First-principles data

* anatase-type TiO2 with Ti-site co-doping by 1 Al and 1 Ta per 16 formula units, energetically preferred among sampled configurations, mechanically free: HSE06 on r2SCAN+rVV10 geometries (remark: the same calculation in r2SCAN+rVV10 missed its lab check; these methods wrongly put other TiO2 phases below rutile) total energy with respect to the rutile phase -77.4 meV per formula unit
* amorphous HfO2 with 6.7 OH per nm², reaction [C5H7O2]* + Hf(NMe2)4 → NMe2* + [C5H7O2]Hf(NMe2)3* (Hf(NMe2)4 = tetrakis(dimethylamido)hafnium) at a full inhibitor layer of acetylacetone (enol) (bound by Hacac + OH* → C5H7O2* + H2O; 3.3 per nm²), 1.19 nm² cell: rev-vdW-DF2//r2SCAN+rVV10 (remark: not checked against measurements; a product has no bond to the surface, and might desorb; one patch of a glass that a learned potential made) reaction energy from the separated reactants to the adsorbed products -0.52 eV
* amorphous indium gallium zinc oxide with an atomic ratio of In:Ga:Zn = 4:2:3, O atom (of a hydroxyl; neighbours Zn at 1.97 Å (which has 4 O), In at 2.11 Å (5 O); H at 0.967 Å; 0.97 Å from the defect) at interstitial H (charge +1; as a hydroxyl; nearest metals Zn at 2.5 Å, In at 2.6 Å, Ga at 2.6 Å, In at 3.3 Å and Ga at 3.4 Å): r²SCAN (remark: such values missed their lab check; a learned potential made the glass; includes a lasting rearrangement of the glass) ¹⁷O quadrupolar coupling constant C_Q -6.16 MHz, electric-field-gradient (EFG) asymmetry η 0.64
* a-InGaZnO4 obtained at a quenching rate of 3 K ps⁻¹, In atom (bonded to 6 O; 2.89 Å from the defect) at interstitial H (charge -1; as a hydroxyl; nearest metals In at 2.5 Å, Zn at 2.6 Å, In at 2.6 Å, Ga at 2.8 Å and Zn at 2.8 Å): r²SCAN (remark: such values missed their lab check, which had only other elements; a learned potential made the glass; it may ionize in a larger cell; metals trap two of the electrons, and in HSE06 such forms are almost never as stable as charge +1) ¹¹⁵In NMR quadrupolar coupling parameter C_Q -157 MHz, electric-field-gradient (EFG) asymmetry η 0.85
* amorphous gallium zinc oxide with an atomic Ga:Zn ratio of 1:5, O atom (bonded to 1 Ga and 3 Zn; 3.58 Å from the defect) at an O vacancy (charge 0; the missing O was bonded to 1 Ga and 2 Zn; nearest metals Ga at 1.6 Å, Zn at 1.6 Å, Zn at 1.7 Å, Zn at 3.2 Å and Ga at 3.3 Å): r²SCAN (remark: such values missed their lab check; a learned potential made the glass) ¹⁷O quadrupolar coupling constant C_Q 4.00 MHz, electric-field-gradient (EFG) asymmetry η 0.55
* second transition state in the aqueous cleavage of the Si-Si bond of SiH2(OH)-Si(SiH3)3 (a cluster model of silicon) by F⁻, 3 further explicit waters, etchant at 1 mol/L, associative path; at this point: Si-Si breaks: B3LYP-D4/C-PCM silicon–silicon separation along the bond to the leaving group 2.752 Å, absolute value of the imaginary frequency 114 cm^-1
* Si0.5Ge0.5(100)-(2×1), with one H on each dimer atom, C atom (in C2H6Al; bonded to 3 H and Al; one of 2 alike) of reacted AlMe3 (split into C2H6Al (on Ge) and CH3 (on Si)), coverage 0.82 per nm²: r2SCAN on r2SCAN+rVV10 geometries (remark: one random arrangement of the alloy; other products may be lower) ground-state partial charge on C from Bader analysis -0.62 e, q_Bader(C) with the core hole (hole charge included) -1.36 e, ΔN_Bader of the adsorbate (core-hole state minus ground state, overestimates charge transfer) 0.21
* CuCl (110) surface, reaction Cu* + Cl* + NH3(g) → Cu vacancy + Cu(NH2)(g) + HCl(g) at a top Cu atom (originally bonded to 3 Cl), in-plane supercell area: 1.60 nm2: HSE06-D3(BJ)//r2SCAN+rVV10 (remark: r2SCAN+rVV10 missed its lab check on which materials etch; the whole slab distorted, so it may not be the real surface) overall ΔE per removed atom 4.79 eV
* gas-phase reaction InH2Et → InH + C2H6: ωB97M-V//PBE0-D3(BJ) (remark: not checked against measurements) single-step barrier height in enthalpy at 298 K 243.9 kJ mol⁻¹, single-step Gibbs free energy barrier at 298 K and 1 bar 243 kJ mol⁻¹, single-step Gibbs free energy barrier at 500 K and 1 bar 242 kJ mol⁻¹, single-step Gibbs free energy barrier at 700 K and 1 bar 243 kJ mol⁻¹
* unsupported monoclinic θ-Al2O3(001) film (C2/m, 6 cation layers), ε∥ = -2% (biaxial), both faces clean, (hkl) in the 11.8 × 2.9 × 5.6 Å setting: HSE06 on r2SCAN+rVV10 geometries (remark: not checked against measurements; the k-mesh can miss a band edge) two-surface average ionization energy (IE) 7.96 eV, EA (average of both surfaces) 2.59 eV, calculated energy band gap (counting any surface states) 5.37 eV
* formation of [CoF2(H2O)4]⁺ from [CoF(H2O)5]²⁺ and F⁻ in water with loss of H2O: LC-ωPBE-D3(BJ)/SMD//B3LYP-D4 with no outer waters (remark: the same calculation in ωB97M-V/SMD missed its lab check; the method's mean absolute error on like measurements is 8.8 log units) log10 of the complex formation constant at 25 °C 18.1
* cleavage of hydrogen from surface-bound CH2NH2, with CH2NH and H both staying adsorbed, on Mo3Si(110) terminated by silicon: harmonic transition-state theory on rev-vdW-DF2 (remark: this method missed its lab check on barriers) decadic logarithm of the forward rate coefficient in s⁻¹ at 200 °C 1.5, decadic logarithm of the forward rate coefficient in s⁻¹ at 300 °C 3.5, decadic logarithm of the forward rate coefficient in s⁻¹ at 400 °C 4.9, base-10 logarithm of the per-site reverse rate constant in s⁻¹ at 300 °C and unit coverages 6.2